First-principles data

When the polar Pca2₁ phase of ZrO₂ with 6.25 cat.% Ge (uniform switching through the tetragonal structure, (111) film, ε_biax = -2%, one quasirandom Zr₃₀Ge₂O₆₄ cell) is calculated with r2SCAN+rVV10, the mean distance moved by the anions relative to the cations is 0.481 Å and the path-averaged effective charge of an anion is -1.95 e. We ran r2SCAN on Ti on Ge's site in diamond-cubic Ge (Fd-3m) (net spin 0 μB at charge 0 and 1 μB at charge -1) (remark: such values missed their lab check) and found that its PL FWHM (0 K, hole capture, initial charge -1) is 0.05 eV. We ran scalar-relativistic r2SCAN on the V + Re system (two neutral atoms in free space) (head-on approach along the lowest potential curve found, at the stated c.m. energy) (remark: not checked against measurements; r2SCAN's free V atom has a configuration that isn't the lowest in CCSD(T); lacks spin-orbit coupling, which matters here) and found that its closest-approach distance at 1 eV is 1.532 Å, its closest-approach distance at 3 eV is 1.486 Å, its closest-approach distance at 10 eV is 1.384 Å, its closest-approach distance at 30 eV is 1.240 Å and its closest-approach distance at 100 eV is 1.037 Å. We ran r2SCAN ΔSCF on r2SCAN+rVV10 geometries on a surface Ru atom (bonded to H and 9 Ru; level with the adsorbate-free surface's top heavy atom; one of 3 alike) beside the adsorbed product of the step H2O → OH* + H* (H2O dissociates at a bond to H) on bare Ru(0001) (coverage 0.99 per nm²) (remark: the product may have lower forms) and found that its Ru 3d5/2 XPS peak position on a Fermi-referenced binding-energy scale calibrated with one measured line is 279.70 eV, its Ru 3d5/2 CLS relative to the substrate component is -0.29 eV, its initial-state term of ΔEB(Ru 3d5/2) relative to the substrate line is -0.22 eV and its core-hole screening contribution to the Ru 3d5/2 BE shift relative to the substrate signal is -0.07 eV. We ran rev-vdW-DF2 on the dissociation step *Mo(C₆H₆)(CO) → *Mo(C₆H₆) + *CO on the (110) facet of Mo (remark: this method missed its lab check; close to its periodic image, so may depend on the cell's size; an earlier saddle may be higher) and found that its reaction barrier measured from the adsorbed reactant is 0.67 eV. When C at the O position (CO) in alpha-quartz SiO₂ (#154) (charge -1, spin 1/2, about C1 symmetry, nucleus: Si with 3 O at 1.65 to 1.66 Å and 1 C at 1.74 Å, 1.74 Å from the atom with the most spin) is calculated with PBEsol on HSE06 geometries (remark: the isotropic part lacks core polarization), the A_iso(²⁹Si) is 42.3 MHz and the axial component b of the ²⁹Si hyperfine tensor (A∥ = a + 2b) is -3.83 MHz. We ran scalar-relativistic r2SCAN on the Be + K system (two neutral atoms in free space) (lowest-energy state found, separate α and β spatial orbitals) and found that its N↑ − N↓ at 0.3 Å separation is 3, its N↑ − N↓ at 0.35 Å separation is 3, its N↑ − N↓ at 0.4 Å separation is 3, its N↑ − N↓ at 0.45 Å separation is 3, its N↑ − N↓ at 0.5 Å separation is 3 and its N↑ − N↓ at 0.6 Å separation is 3. When the decomposition of adsorbed CoO(acac) to adsorbed Co(acac) and an adsorbed O atom on Co(0001) (acac: acetylacetonate) is calculated with harmonic transition-state theory on r2SCAN+rVV10//rev-vdW-DF2 (remark: the same calculation in rev-vdW-DF2 missed its lab check on barriers; the saddle has no imaginary mode on a rigid slab), the log10(kf/s⁻¹) at 200 °C is 8.0, the log10(kf/s⁻¹) at 300 °C is 8.7, the log10(kf/s⁻¹) at 400 °C is 9.2 and the base-10 logarithm of the per-site reverse rate constant in s⁻¹ at 300 °C and unit coverages is 11.3. We ran r2SCAN-D4/SMD//B3LYP-D4 on In–N bond oxidation in InCl₂(H₂O)-NH₂ (InN cluster model) by aqueous H₂O₂ (1 M etchant, +3 explicit H2O, multi-step oxidation) (remark: this method missed its lab check; the change with temperature is unreliable; the metal has fewer neighbors than in many solids, so may react far more easily than its film; the metal may hold too few waters; ωB97M-V's barriers on metals are below measured ones) and found that its common logarithm of the transition-state theory (TST) rate per bond per second in 1 molar etchant at 80 °C is -2.1. When the C-vacancy pair (CO–VO) in baddeleyite-type HfO₂ (charge +1, spin 1/2, on the O site with 4 Hf at a mean 2.20 Å and the O site with 3 Hf at a mean 2.08 Å, about C1 symmetry, nucleus: O with 4 Hf at 2.14 to 2.26 Å, 2.59 Å from the atom with the most spin) is calculated with r2SCAN on HSE06 geometries (remark: this charge is never the stable one; in a test radical the isotropic part was over 25% off the all-electron value), the ¹⁷O isotropic hyperfine coupling constant is -31.7 MHz and the axial component of the ¹⁷O hyperfine tensor, (A∥ − A_iso)/2 is -10.2 MHz. When an O atom (bonded to 1 Ga and 3 Zn; to 1 Ga and 2 Zn without the defect; 3.25 Å from the defect) at interstitial H (charge -1; as a hydroxyl; nearest metals Zn at 2.5 Å, Zn at 2.6 Å, Zn at 2.6 Å, In at 2.9 Å and In at 2.9 Å) in amorphous In-Ga-Zn oxide (In:Ga:Zn = 5:1:3) is calculated with r2SCAN (remark: such values missed their lab check; a learned potential made the glass; metals trap two of the electrons, and in HSE06 such forms are almost never as stable as charge +1; includes a lasting rearrangement of the glass), the nuclear quadrupole coupling constant C_Q of ¹⁷O is 3.26 MHz and the asymmetry parameter of the nuclear quadrupole interaction is 0.47. When the gas-phase reaction CoCp(CO) + Si(NH2)4 → CoH(NHSi(NH2)3)Cp(CO) (second reactant: a molecular model of an amino group; surface modeled: silicon nitride) is calculated with PW6B95-D3(BJ)//ωB97X-D3(BJ) (remark: not checked against measurements), the enthalpy of the singlet transition state relative to the separated reactants at 298 K is 101.1 kJ mol⁻¹. When zirconium cobalt germanide (ZrCo₆Ge₆) (#191) (r2SCAN-relaxed structure) is calculated with LAK, the ballistic-limit conductance per cross-sectional area, current crossing the (0001) plane is 0.770 ×10¹⁵ S/m², the ballistic-limit conductance per cross-sectional area, current crossing the (101̄0) plane is 0.319 ×10¹⁵ S/m², the ballistic-limit conductance per cross-sectional area, current crossing the (112̄0) plane is 0.325 ×10¹⁵ S/m² and the ballistic-limit conductance per cross-sectional area, current crossing the (101̄1) plane is 0.475 ×10¹⁵ S/m². We ran CCSD(T)//PBE0-D3(BJ) on the gas-phase reaction [InMe2(vinyl)]2 → 2 InMe2(vinyl) (remark: not checked against measurements) and found that its Δ_dissH(298 K) is 86.0 kJ mol⁻¹. When an In atom (neighbours O at 2.02, 2.04, 2.24, 2.26 and 2.37 Å; nearest metal Ga at 2.91 Å; 2.26 Å from the defect) at an O vacancy (charge +1; the missing O was bonded to 2 In and 2 Zn; nearest metals Zn at 1.9 Å, In at 2.2 Å, In at 2.3 Å, Zn at 2.5 Å and Zn at 3.2 Å) in amorphous InGaZnO₄ generated with a cooling rate of 270 K/ps is calculated with r2SCAN (remark: a learned potential made the glass; this form is never the stable one in HSE06), the s-projected atomic spin population (PAW sphere) is 0.010 electrons, the p-electron spin moment of the atom within its PAW sphere is 0.009 electrons and the d-orbital spin population in the atom's PAW sphere is 0.007 electrons. We ran HSE06 ΔSCF on r2SCAN geometries on Ti at the Zr position (TiZr) in monoclinic ZrO₂ (charge 0, atom: O with 3 Zr at 2.13 to 2.22 Å and 1 Ti at 2.33 Å, 2.3 Å from the defect) (remark: such values missed their lab check) and found that its oxygen 1s core-electron binding energy minus its value at the same site in the defect-free lattice is -0.24 eV and its O 1s core-level shift with respect to the site-averaged pristine bulk value is 0.01 eV. We ran r2SCAN molecular dynamics on one impact of a neutral 25 eV He atom on bare W(100) (incident along the normal, on a line that passes 0.46 Å from W at the top and 1.80 Å from W 1.5 Å below the top, slab at 0 K) (remark: the error in the total energy is over a tenth of the energy lost; one trajectory, not a mean) and found that its final kinetic energy of the remaining atoms after 90 fs is 0.53 eV, its potential-energy increase ΔEp in the final frame, at 90 fs is 0.93 eV and its energy transferred to the surrounding solid, modelled by damping, over the full 90 fs trajectory is 0.02 eV. When an O vacancy with added 2 F near the interface of Si4O5N2 on Si(001) (0.3 Å into the amorphous Si4O5N2 from interface 1) is calculated with HSE06 (remark: one site in one model; shallow levels aren't counted), the single stable charge state over the full range of EF in the Si gap is 0.00 e. When the Ne + Au system (two neutral atoms in free space) (head-on approach along the lowest potential curve found, at the stated c.m. energy) is calculated with scalar-relativistic r2SCAN (remark: not checked against measurements), the closest-approach distance at 1 eV is 2.041 Å, the closest-approach distance at 3 eV is 1.766 Å, the closest-approach distance at 10 eV is 1.488 Å, the closest-approach distance at 30 eV is 1.249 Å, the closest-approach distance at 100 eV is 0.984 Å and the closest-approach distance at 300 eV is 0.750 Å. We ran r2SCAN+rVV10 on the reaction Hf-O + H2O → Hf-OH + H-O of one molecule with one Hf-O bond in amorphous Hf2Si2O5N2 (at one 1.96 Å bond picked for a low product, with the attacked Hf bonded to 6 O, and the leaving O to 2 Hf at an angle of 147° to the bond, at the transition state) (remark: a learned potential made the glass; other bonds change too; the attacked bond doesn't fully break) and found that its partial charge of the attacked hafnium from Bader analysis is 2.64 e, its Bader effective charge of the departing O atom is -1.26 e, its Bader charge of the molecule-derived O is -1.34 e and its q_Bader(transferred H) is 0.61 e. When bismuth-doped SnO₂ (space group P42/mnm) with 6.25% of the tin substituted (1.7×10²¹ dopant atoms/cm³) (periodically repeated neutral dopants, lattice constants fixed at the undoped r2SCAN values, no SOC) is calculated with HSE06 on r2SCAN geometries (remark: not checked against measurements), the mean energy of the minority-spin Bi s level in the conduction band (above the valence band edge) is 3.02 eV, the bottom of the minority-spin Bi s level in the conduction band (above the valence band edge) is 2.86 eV, the top of the minority-spin Bi s level in the conduction band (above the valence band edge) is 3.17 eV, the filling of the minority-spin Bi s level in the conduction band is 0.0 % and the share on Bi of the minority-spin Bi s level in the conduction band is 31 %. When Cl at the N position (ClN) in indium nitride (InN) (atoms exchanged with reservoirs of the pure elements) is calculated with r2SCAN with HSE06 band edges (remark: an unsure finite-size correction; not converged with the cell's size; not checked against measurements), the formation energy (EF = Eg/2) is -2.39 eV and the thermodynamically stable charge state at EF = E_VBM + Eg/2 is 2 e. We ran r2SCAN+rVV10 on the reaction Si-F + HBr → Si-Br + HF of one molecule with one Si-F bond in amorphous Si₃₆F₈O₆₈ representing fluorosilicate glass (SiOF) with 7 at.% F (attack at a single representative 1.58 Å bond, on a four-coordinate Si with F at 1.58 Å and O at 1.60, 1.60 and 1.63 Å, departing F bound to 1 Si) (remark: this method missed its lab check on reaction energies; the glass is a bond-switching model) and found that its E_products − E_reactants (free molecule and empty glass as reactants, byproduct removed to the gas phase) is 0.75 eV. We ran r2SCAN ΔSCF on r2SCAN+rVV10 geometries on a B atom (bonded to 3 C, and to O of the surface) of intact adsorbed BMe3 on hydroxylated α-Al2O3(0001), with 15.3 bridging OH per nm² (coverage 0.73 per nm²) (remark: not checked against measurements) and found that its core-level B 1s binding-energy shift (relative to B bonded to 3 C in gaseous BMe3) is -2.43 eV, its initial-state part of the B 1s shift (relative to B bonded to 3 C in gaseous BMe3) is -0.87 eV and its final-state (screening) part of the B 1s shift (relative to B bonded to 3 C in gaseous BMe3) is -1.56 eV.